We ran HSE06+SOC on electrons in AuAlTe (space group C2/m) and found that its Seebeck coefficient at 600 K (doping 1e+18 per cm³) is -15 μV/K, its Seebeck coefficient at 600 K (doping 1e+19 per cm³) is -16 μV/K, its Seebeck coefficient at 600 K (doping 1e+20 per cm³) is -23 μV/K and its Seebeck coefficient at 600 K (doping 1e+21 per cm³) is -50 μV/K.
We ran r²SCAN+SOC on negative charge carriers (e⁻) in trigonal HgGeSe (space group P3m1, no. 156) (remark: The undoped crystal's own electrons and holes change the coefficient by 10 μV/K or more up to 10¹⁹ per cm³ at 300 K, up to 10¹⁹ at 600 K and up to 10²⁰ at 900 K, and the second set's often at heavier doping and lower temperature too. Those values hang on the gap, and on giving electrons and holes the same relaxation time. r2SCAN usually makes a gap too narrow. HSE06 gives these bands a gap of 0.20 eV) and found that its Seebeck coefficient at 600 K (doping 1e+18 per cm³) is -49 μV/K, its Seebeck coefficient at 600 K (doping 1e+19 per cm³) is -103 μV/K, its Seebeck coefficient at 600 K (doping 1e+20 per cm³) is -150 μV/K and its Seebeck coefficient at 600 K (doping 1e+21 per cm³) is -60 μV/K.
When electrons in SmCuSn (space group P63mc) is calculated with r²SCAN+SOC (remark: The undoped crystal's own electrons and holes change the coefficient by 10 μV/K or more up to 10²¹ per cm³ at 300 K, up to 10²¹ at 600 K and up to 10²¹ at 900 K, and the second set's often at heavier doping and lower temperature too. Those values hang on the overlap, and on giving electrons and holes the same relaxation time. r2SCAN can close a real gap. In the DFT code and without spin-orbit coupling, HSE06 gives these bands no gap), the Seebeck coefficient at 600 K (doping 1e+18 per cm³) is -28 μV/K, the Seebeck coefficient at 600 K (doping 1e+19 per cm³) is -29 μV/K, the Seebeck coefficient at 600 K (doping 1e+20 per cm³) is -31 μV/K and the Seebeck coefficient at 600 K (doping 1e+21 per cm³) is -35 μV/K.
We ran HSE06+SOC on negative charge carriers (e⁻) in trigonal BaAgAlF6 (space group P312, no. 149) and found that its Seebeck coefficient at 600 K (doping 1e+18 per cm³) is -520 μV/K, its Seebeck coefficient at 600 K (doping 1e+19 per cm³) is -324 μV/K and its Seebeck coefficient at 600 K (doping 1e+20 per cm³) is -144 μV/K.
When electrons in CsHSeO4 (space group P21/c) is calculated with HSE06+SOC, the Seebeck coefficient at 600 K (doping 1e+18 per cm³) is -506 μV/K, the Seebeck coefficient at 600 K (doping 1e+19 per cm³) is -310 μV/K and the Seebeck coefficient at 600 K (doping 1e+20 per cm³) is -133 μV/K.
We ran HSE06+SOC on negative charge carriers (e⁻) in monoclinic LaP5 (lanthanum pentaphosphide) (space group P21/m, no. 11) and found that its Seebeck coefficient at 600 K (doping 1e+18 per cm³) is -532 μV/K, its Seebeck coefficient at 600 K (doping 1e+19 per cm³) is -386 μV/K, its Seebeck coefficient at 600 K (doping 1e+20 per cm³) is -196 μV/K and its Seebeck coefficient at 600 K (doping 1e+21 per cm³) is -59 μV/K.
We ran r²SCAN+SOC on p-type carriers in monoclinic Bi14Mo5O36 (space group C2, no. 5) (remark: The holes are so heavy that they may hop rather than move in bands, which the calculation assumes) and found that its Seebeck coefficient at 600 K (doping 1e+18 per cm³) is 797 μV/K, its Seebeck coefficient at 600 K (doping 1e+19 per cm³) is 598 μV/K, its Seebeck coefficient at 600 K (doping 1e+20 per cm³) is 400 μV/K and its Seebeck coefficient at 600 K (doping 1e+21 per cm³) is 201 μV/K.
When electrons in HfTiSe4 (space group P2/m) is calculated with HSE06+SOC, the Seebeck coefficient at 600 K (doping 1e+18 per cm³) is 66 μV/K, the Seebeck coefficient at 600 K (doping 1e+19 per cm³) is -269 μV/K, the Seebeck coefficient at 600 K (doping 1e+20 per cm³) is -288 μV/K and the Seebeck coefficient at 600 K (doping 1e+21 per cm³) is -132 μV/K.